First-principles data

Calculations on YGeTaO$_6$ (P312, trigonal) ((0001)-plane biaxial strain: -2%) with HSE06 hybrid DFT yield a m$_e$* of 0.72 mₑ.

Calculations on Sr3Sc3Ge2NbO14 (P321) with DFT (PBEsol) (remark: doubtful) yield a m$_e$* of 4.70 mₑ.

Calculations on C$_5$H$_5$ClIN (P2$_1$/m, monoclinic) (uniaxial strain ε = -1.5% along [001]) with r2SCAN+D4 (remark: doubtful) yield a m$_e$* of 2.84 mₑ.

With HSE06 hybrid DFT, we obtain for SrCaS2O8 (R-3) (+1.6% uniaxial strain along [0001]) a m$_e$* of 0.49 mₑ.

Calculations on ScBr$_2$I (C2/m, monoclinic) with r2SCAN meta-GGA (remark: doubtful) yield a m$_e$* of 1.47 mₑ.

With r2SCAN+D3(BJ), we obtain for C18H10Cl2O2S2 (P-1) (-1.2% uniaxial strain along [100]) (remark: doubtful) a m$_e$* of 6.18 mₑ.

Calculations on C16H4Cl4N4 (P-1) (at 1.5 GPa) with r2SCAN+D3(BJ) yield a m$_e$* of 1.77 mₑ.

Calculations on C$_6$H$_6$In$_2$F$_2$O$_4$ (P-1, triclinic) (at p = 1 GPa) with r2SCAN+D3(BJ) yield a m$_e$* of 0.93 mₑ.